{"compound": "TaNbP₂", "space_group": "Imm2", "method": "PW91", "volume [Å³/atom]": 16}
{"compound": "CsCl-type MgPd", "space_group": "Pm-3m", "method": "SevenNet-l3i5 (machine-learned potential)", "shear modulus (Hill average) [GPa]": 12.24, "Young's modulus (Hill average) [GPa]": 35.25, "elastic constant C11 [GPa]": 98.56, "elastic constant C12 [GPa]": 96.83, "elastic constant C44 [GPa]": 36.76, "Poisson's ratio (Hill average)": 0.440}
{"compound": "KBr", "space_group": "Fm-3m", "system": "in the KCl lattice", "lab value": "unstrained KBr (Fm-3m): electron mass 0.7 m_e (polaron mass, low temperature, cyclotron resonance)", "method": "SCAN", "mean electron effective mass [m_e]": 0.36}
{"compound": "VGe3", "space_group": "Pm-3n", "system": "+0.75% uniaxial strain along [111]", "method": "PBE", "computed band gap [eV]": 0.0}
{"compound": "LuLa₄Sc₃Si₄", "space_group": "C2/m", "system": "-0.5% axial strain in the [001] direction", "method": "WC", "computed band gap [eV]": 0.0}
{"compound": "AsP", "system": "sheet, +0.75% biaxial strain in its plane", "method": "rSCAN", "ionization energy [eV]": 4.9}
{"compound": "HfZr₄CN₄", "space_group": "R3m", "system": "(0001) biaxial strain, ε = -1.5%", "method": "vdW-DF2", "density of states within about 0.2 eV of the Fermi level [states/eV per atom]": 0.317}
{"compound": "Na2TaNbO6", "space_group": "R3", "system": "+0.75% shear strain between [1-100] and [0001]", "method": "PBE0@PBE", "remark": "doubtful: the k-points may have missed a band edge, or a crossing of bands", "computed band gap [eV]": 7.0}
{"compound": "CdHgZnS₃", "space_group": "P3m1", "system": "(0001) biaxial strain, ε = +1%", "method": "PBE0@PBE", "computed band gap [eV]": 2.1}
{"compound": "HoNi₄As₂", "space_group": "P4₂/mnm", "method": "PBE", "volume [Å³/atom]": 14}
{"compound": "Sc₃YAl₂N₆", "space_group": "Pmm2", "method": "PBEsol", "hole mass (harmonic mean over directions) [m_e]": 0.386}
{"compound": "Ta3Nb3Br16", "space_group": "Cm", "system": "+1% biaxial strain in the (001) plane", "method": "HSE06", "remark": "doubtful: the step to a band edge, which was taken from another method's bands, may not hold here", "computed smallest direct gap [eV]": 0.168}
{"compound": "MnZnS₂", "space_group": "Cm", "system": "(001) biaxial strain, ε = +0.5%", "method": "HSE06", "net magnetic moment [μB/atom]": 0.0}
{"compound": "NbZrV₂Si₄", "space_group": "Pmm2", "method": "r2SCAN", "remark": "doubtful: it includes the strain energy of another functional's geometry", "formation energy [eV/atom]": -0.3}
{"compound": "elpasolite Cs₂AgInCl₆", "system": "under an applied pressure of 1 GPa", "method": "revPBE", "computed smallest direct gap [eV]": 1.171}
{"compound": "BaSrAsCl", "space_group": "P4/mmm", "method": "HSE06", "computed band gap [eV]": 0.2}